## InGaZnO4 quenched into the amorphous state at 270 K ps⁻¹, O atom (bonded to 2 Ga and 1 Zn; 2.94 Å from the defect) at interstitial H (charge -1; as a hydroxyl; nearest metals Ga at 2.3 Å, Ga at 2.6 Å, In at 2.9 Å, Ga at 2.9 Å and Zn at 3.0 Å)
LAK on r2SCAN geometries results
remark: such values missed their lab check; a learned potential made the glass; metals trap two of the electrons, and in HSE06 such forms are almost never as stable as charge +1; includes a lasting rearrangement of the glass
¹⁷O QCC (C_Q): -3.86 MHz

## amorphous Si3N4 with 4.3 NH2 and 4.3 NH per nm², reaction N-H* + MoO2Br2 → N-MoO2Br* + HBr at a full inhibitor layer of acetylacetone (enol) (bound by Hacac + NH2* → C5H7O2* + NH3; 3.4 per nm²), less one molecule per cell,, 1.16 nm² cell, gas at 10 Pa
transition-state theory on HSE06-D3(BJ)//r2SCAN+rVV10 results
remark: not checked against measurements; from a constrained structure, not a true saddle; its edge-sharing tetrahedra may be unusually reactive; one patch of a glass that a learned potential made; the products lie above the transition state; the slab has a lower form; with estimated vibrations
log10 of the site-normalised net rate (s⁻¹) at 250 °C, parallel reactions not considered: -1.2
log10 of the site-normalised net rate (s⁻¹) at 400 °C, parallel reactions not considered: -0.7
log10 of the site-normalised net rate (s⁻¹) at 550 °C, parallel reactions not considered: -0.4

## gas-phase dissociative ionization e⁻ + GaMeBr → GaBr + CH3⁺ + 2 e⁻
ωB97M-V//ωB97X-D3(BJ) results
remark: not checked against measurements
thermochemical threshold at 0 K: 10.57 eV

## the reaction HfNCl2* → HfCl2* + N* on Hf/N-terminated HfN(100)
harmonic transition-state theory on optB88-vdW//rev-vdW-DF2 results
remark: the same calculation in rev-vdW-DF2 missed its lab check on barriers; the program warned about an electronic state
log10 of the forward rate constant in s⁻¹ at 200 °C: -19.1
log10 of the forward rate constant in s⁻¹ at 300 °C: -13.6
log10 of the forward rate constant in s⁻¹ at 400 °C: -9.6
common logarithm of the rate constant of the back reaction in s⁻¹ per site, at 300 °C and unit coverages: 6.4

## one excess H2O in molecular or dissociated (2 OH) form in a-InGaZnO (In/Ga/Zn = 1/2/1), at a site beside a void where it rests at charge 0 as two hydroxyls, with O bonded to Ga at 1.94 Å, Zn at 2.23 Å, In at 2.29 Å, and O bonded to Ga at 2.10 Å, Ga at 2.13 Å, Zn at 2.44 Å
HSE06 (relaxed in HSE06) results
remark: a learned potential made the glass; not checked against measurements, and a related check on crystals missed; one site in one model
E(2 OH) − E(intact molecule): -0.04 eV

## hydroxylated monoclinic ZrO2(-111), with 4.5 bridging OH per nm², band of the bend of OH bonded to two Zr (the higher in wavenumber of 2 such; 5 modes per cell) at the reacting site before the step O-H* + HfCl4 → O-HfCl3* + HCl, 1.3 nm² cell
r2SCAN+rVV10 results
remark: such values missed their lab check in r2SCAN+rVV10
intensity-weighted band center in the harmonic approximation: 773 cm-1
harmonic frequency with H replaced by D: 577 cm-1

## amorphous phase of In-Ga-Zn-O with 5:1:3 cation stoichiometry, O atom (of a hydroxyl; neighbours In at 2.09 Å (which has 6 O), In at 2.15 Å (6 O); H at 1.002 Å; 1.0 Å from the defect) at interstitial H (charge +1; as a hydroxyl; nearest metals In at 2.5 Å, In at 2.5 Å, In at 3.0 Å, In at 3.0 Å and In at 3.0 Å), 1 eV broadening, energies calibrated against the measured ZnO peak
r2SCAN with half a core hole results
remark: such values missed their lab check; a learned potential made the glass
O K-edge absorption onset at a cross section of 0.25 Mb: 532.80 eV
center of mass of the O K-edge XAS spectrum between 528 and 548 eV: 539.82 eV
photon energy of the 1st of 2 absorption maxima at the oxygen K edge: 534.8 eV
absorption peak position E_peak at the O K edge (peak 2 of 2): 540.8 eV

## alpha-alumina, defect pair of a substitutional nitrogen impurity at the oxygen site and a hydrogen interstitial, charge -1, spin 1/2, about C1 symmetry, nucleus: Al with 6 O at 1.88 to 1.97 Å and 1 H at 1.93 Å, 1.93 Å from the atom with the most spin
HSE06 hybrid DFT results
remark: this charge is never the stable one
quadrupole coupling constant C_Q(²⁷Al): 0.83 MHz
quadrupole asymmetry parameter: 0.41
site spin magnetisation (Voronoi-cell integration): 0.005 electrons
PAW-sphere s spin population of the atom: -0.003 electrons
integrated p spin density inside the atomic PAW sphere: 0.001 electrons
d-projected spin magnetization within the atom's PAW sphere: 0.006 electrons